Calculated properties

At the PBEsol level, a slab cut parallel to the (001) plane of thorium monocarbide (ThC) (approximately 8 Å thick, with Nb on the outermost Th sites) shows a mean nearest-neighbor separation of 2.248 Å, a separation of the outermost nuclei along the surface normal of 4.740 Å and a shortest interatomic distance between a substituted site and the remainder of the film of 2.126 Å.
According to PBEsol, a slab cut parallel to the (010) plane of Al4IrRh (film thickness ~7 Å, plane indexed on the ordered lattice, Co replacing the outermost Al atoms) has a mean nearest-neighbor separation of 2.417 Å, a separation of the outermost nuclei along the surface normal of 5.081 Å and a shortest interatomic distance between a substituted site and the remainder of the film of 2.400 Å.
At the r2SCAN level, the (110) surface of HfAuIn (I4/mmm) (4.8 Å film) shows a mean nearest-neighbor separation of 2.765 Å, a height difference between the highest and lowest nuclei in the film of 2.649 Å and a minimum interatomic distance of 2.705 Å.
At the HSE06 level, the (001) surface of Br2ClTl3 (Immm, no. 71) (13.7 Å thick film) shows a mean nearest-neighbor separation of 3.149 Å, a height difference between the highest and lowest nuclei in the film of 11.65 Å and a minimum interatomic distance of 3.052 Å.
According to r2SCAN, the (110) surface of Ca2LaNi (P4mm, no. 99) (10.0 Å thick film) has a mean nearest-neighbor separation of 2.956 Å, a height difference between the highest and lowest nuclei in the film of 8.129 Å and a minimum interatomic distance of 2.593 Å.
At the PBEsol level, the (100) surface of AsGa3In2P4 (Imm2, no. 44) (4.0 Å thick film) shows a mean nearest-neighbor separation of 2.367 Å, a height difference between the highest and lowest nuclei in the film of 2.881 Å and a minimum interatomic distance of 2.282 Å.
According to PBEsol, the (110) surface of Co2CrGe (Fm-3m, no. 225) (6.0 Å thick film) has a mean nearest-neighbor separation of 2.378 Å, a height difference between the highest and lowest nuclei in the film of 4.173 Å and a minimum interatomic distance of 2.289 Å.
At the PBEsol level, the (110) surface of FeTi4Zn (P4/mmm, no. 123) (6.2 Å thick film) shows a mean nearest-neighbor separation of 2.564 Å, a height difference between the highest and lowest nuclei in the film of 4.107 Å and a minimum interatomic distance of 2.405 Å.
According to r2SCAN, the (110) surface of Ag3Ti4 (I4/mmm, no. 139) (10.2 Å thick film) has a mean nearest-neighbor separation of 2.791 Å, a height difference between the highest and lowest nuclei in the film of 8.164 Å and a minimum interatomic distance of 2.712 Å.
At the r2SCAN level, the (100) surface of Au5GaSr (I-4m2, no. 119) (10.7 Å thick film) shows a mean nearest-neighbor separation of 2.753 Å, a height difference between the highest and lowest nuclei in the film of 9.718 Å and a minimum interatomic distance of 2.594 Å.
According to PBEsol, a slab cut parallel to the (10-10) plane of AlMgY (approximately 9 Å thick, with Lu on the outermost Y sites) has a mean nearest-neighbor separation of 2.945 Å, a separation of the outermost nuclei along the surface normal of 7.348 Å and a shortest interatomic distance between a substituted site and the remainder of the film of 2.893 Å.
At the r2SCAN level, the (010) surface of AlBInSb3 (Imm2, no. 44) (4.2 Å thick film) shows a mean nearest-neighbor separation of 2.454 Å, a height difference between the highest and lowest nuclei in the film of 5.530 Å and a minimum interatomic distance of 2.194 Å.
At the r²SCAN+D3(BJ) level, a two-dimensional (2D) nanosheet of AgNbS4Ta (P3m1, no. 156) (1L) shows a mean nearest-neighbor separation of 2.446 Å, a separation of the outermost nuclei along the surface normal of 10.36 Å and a unit-cell edge length a of 3.359 Å.
At the rVV10 level, a two-dimensional (2D) nanosheet of neptunium triiodide (NpI3) (Cmcm, no. 63) (1L) shows a mean nearest-neighbor separation of 3.218 Å, a separation of the outermost nuclei along the surface normal of 5.007 Å, a unit-cell edge length a of 4.310 Å and a b of 10.02 Å.
At the r2SCAN level, the (010) surface of Ag2Al4Cu3Ti (Cm, no. 8) (4.1 Å thick film) shows a mean nearest-neighbor separation of 2.537 Å, a height difference between the highest and lowest nuclei in the film of 3.009 Å and a minimum interatomic distance of 2.427 Å.
At the r2SCAN level, the (110) surface of MoPdV2 (P4/mmm, no. 123) (8.7 Å thick film) shows a mean nearest-neighbor separation of 2.510 Å, a height difference between the highest and lowest nuclei in the film of 6.419 Å and a minimum interatomic distance of 2.474 Å.
At the r2SCAN level, the (010) surface of SSc5Se4 (Immm, no. 71) (5.3 Å thick film) shows a mean nearest-neighbor separation of 2.671 Å, a height difference between the highest and lowest nuclei in the film of 3.469 Å and a minimum interatomic distance of 2.565 Å.
According to r2SCAN, the (100) surface of CoGeV (Pnma, no. 62) (11.9 Å thick film) has a mean nearest-neighbor separation of 2.321 Å, a height difference between the highest and lowest nuclei in the film of 10.37 Å and a minimum interatomic distance of 2.244 Å.
At the r2SCAN level, the (010) surface of MoSi4Ti3 (Cmc21, no. 36) (9.9 Å thick film) shows a mean nearest-neighbor separation of 2.443 Å, a height difference between the highest and lowest nuclei in the film of 9.065 Å and a minimum interatomic distance of 2.344 Å.
According to PBEsol, the (101) surface of Co2Ni4Zr (I4/mmm, no. 139) (11.0 Å thick film) has a mean nearest-neighbor separation of 2.361 Å, a height difference between the highest and lowest nuclei in the film of 9.441 Å and a minimum interatomic distance of 2.278 Å.
According to HSE06, the (100) surface of AsIn3P2 (C2, no. 5) (18.9 Å thick film) has a mean nearest-neighbor separation of 2.559 Å, a height difference between the highest and lowest nuclei in the film of 17.47 Å and a minimum interatomic distance of 2.514 Å.
At the PBEsol level, the (010) surface of Au3Ge2 (P-1, no. 2) (10.5 Å thick film) shows a mean nearest-neighbor separation of 2.563 Å, a height difference between the highest and lowest nuclei in the film of 8.710 Å and a minimum interatomic distance of 2.515 Å.
According to PBEsol, a slab cut parallel to the (001) plane of titania (TiO2) (approximately 7 Å thick, with Hf on the outermost Ti sites) has a mean nearest-neighbor separation of 1.913 Å, a separation of the outermost nuclei along the surface normal of 6.064 Å and a shortest interatomic distance between a substituted site and the remainder of the film of 1.915 Å.
According to r2SCAN, the (100) surface of Al3Zr2 (Fdd2, no. 43) (11.9 Å thick film) has a mean nearest-neighbor separation of 2.732 Å, a height difference between the highest and lowest nuclei in the film of 10.87 Å and a minimum interatomic distance of 2.628 Å.
According to r2SCAN, the (100) surface of Co5Cu2 (Immm, no. 71) (4.9 Å thick film) has a mean nearest-neighbor separation of 2.357 Å, a height difference between the highest and lowest nuclei in the film of 3.820 Å and a minimum interatomic distance of 2.321 Å.
At the PBEsol level, the (110) surface of CoPtNi2 (P4mm) (3.7 Å film) shows a mean nearest-neighbor separation of 2.355 Å, a height difference between the highest and lowest nuclei in the film of 1.925 Å and a minimum interatomic distance of 2.299 Å.
At the PBEsol level, the (110) surface of AsMn2V (Fm-3m, no. 225) (4.0 Å thick film) (remark: doubtful) shows a mean nearest-neighbor separation of 2.346 Å, a height difference between the highest and lowest nuclei in the film of 2.438 Å and a minimum interatomic distance of 2.311 Å.
According to HSE06, the (10-10) surface of NaICl2 (P63/mmc) (3.8 Å film) has a mean nearest-neighbor separation of 2.613 Å, a height difference between the highest and lowest nuclei in the film of 2.128 Å and a minimum interatomic distance of 2.553 Å.
At the HSE06 level, the (100) surface of UO3 (P212121) (5.2 Å film) shows a mean nearest-neighbor separation of 1.870 Å, a height difference between the highest and lowest nuclei in the film of 5.604 Å and a minimum interatomic distance of 1.745 Å.
At the HSE06 level, the (010) surface of AlGa5N3Sb3 (Cm, no. 8) (11.1 Å thick film) shows a mean nearest-neighbor separation of 2.090 Å, a height difference between the highest and lowest nuclei in the film of 10.79 Å and a minimum interatomic distance of 1.855 Å.
At the HSE06 level, the (010) surface of Zn2SnSiN4 (Pmn21) (11.2 Å film) shows a mean nearest-neighbor separation of 1.842 Å, a height difference between the highest and lowest nuclei in the film of 9.234 Å and a minimum interatomic distance of 1.730 Å.
According to HSE06+D3, a sheet of GeSbSe (C2/m) (2 layers) has a mean nearest-neighbor separation of 2.479 Å, a separation of the outermost nuclei along the surface normal of 9.141 Å and a mean interlayer d-spacing of 5.825 Å.